Computed values

[r2SCAN] tetragonal BaCaMg [I4mm, no. 107]: average DOS within approximately ±0.2 eV of the Fermi level = 1.045 states/eV per atom, average Fermi velocity = 3.404 10⁵ m/s